First-principles data

## Ca1 O5 V2 (space group #59)
r2SCAN+U results
net magnetization: 0.00 μ_B/atom

## Ge1 S6 Sn2 (space group #162)
HSE06+D3 results
net magnetization: 0.00 μ_B/atom

## Ga2Ti3O7 (space group P21/m)
r2SCAN+U results
net magnetization: 0.00 μ_B/atom

## As4 Ba2 Fe2 O1 Ti2 (space group #139)
r2SCAN results
net magnetization: 0.00 μ_B/atom

## Dy2O2S (space group P-3m1)
r2SCAN results
remark: 4f moments left out
net magnetization: 0.00 μ_B/atom

## B2 Re1 V1 (space group #109)
r2SCAN results
net magnetization: 0.00 μ_B/atom

## Ir1 La2 O6 Rh1 (space group #12)
r2SCAN results
net magnetization: 0.00 μ_B/atom

## Mn4 O8 Rb1 (space group #11)
r2SCAN results
remark: the magnetic order is undecided
net magnetization: 0.08 μ_B/atom